Formula, Case, Theory, Remark, Result
wurtzite GaN co-doped with Be (16.7% of cation sites) and Hf (16.7% of cation sites), "zero stress, one Ga32Be8Hf8N48 special quasirandom structure (SQS)", DFT (LDA), the same calculation in HSE06 missed its lab check, theoretical band gap (counting any defect levels) 2.2 eV
the reaction AlH3(N(CH3)3)* → AlH2(N(CH3)3)* + H* on Al/Ir-terminated IrAl(110) precovered with 2.9 PF3 per nm², 1.02 nm² cell, r2SCAN+rVV10//rev-vdW-DF2, the same calculation in rev-vdW-DF2 missed its lab check on clean surfaces' barriers, "ETS − E(gas-phase reactant) -3.69 eV; transition-state energy relative to that on the clean surface, both referenced to the gas phase 0.37 eV"
α-Bi2Se3, "point defect Zr_{Bi}, μi = μi(pure element) for every species", hybrid DFT (HSE06), a hybrid suits this metal reservoir poorly; not checked against measurements, formation energy (EF = Eg/2) -3.41 eV; stable charge state q at midgap EF 1 e; ΔEf(q = +1) with the Fermi energy at the VBM -3.83 eV
O_i in a-In-Ga-Zn-O (In:Ga:Zn = 3:1:1), "at the position where it settles into a peroxide moiety at charge 0, one O threefold coordinated by In at 2.26, 2.29 and 2.31 Å, the other twofold at 2.27 and 2.28 Å", hybrid DFT (HSE06), "a learned potential made the glass; not checked against measurements, and a related check on crystals missed; the RPA puts such levels lower in energy; one site in one model; includes a lasting rearrangement of the glass", (2−/0) level's depth below the conduction band minimum 0.22 eV